Crystal  Space group  System  Method  Aluminum-27 nuclear quadrupole coupling eQV_zz/h [MHz]  Spin-up minus spin-down electron count in the atom's Voronoi cell [electrons]
wurtzite AlN  P63mc  Ge on Al's site next to Mg on Al's site, charge +1, spin 1/2, about Cs symmetry, nucleus: Al with 4 N at 1.87 to 1.91 Å, 1.91 Å from the atom with the most spin  r²SCAN on HSE06 geometries  4.83  -0.003
sapphire (Al2O3)  -  Re substituting for Al, charge +2, spin 1, about C1 symmetry, nucleus: Al with 6 O at 1.84 to 1.96 Å, 3.33 Å from the atom with the most spin, the lower in axial coupling's size of 2 such  PBEsol on HSE06 geometries  -1.53  0.006
rutile GeO2  P4_2/mnm, tetragonal  pair made of Al substituting for Ge and Al substituting for Ge, charge -1, spin 1/2, about Cs symmetry, nucleus: Al with 6 O at 1.84 to 1.97 Å, part of the defect, 1.97 Å from the atom with the most spin  PBEsol on HSE06 geometries  -4.37  -0.004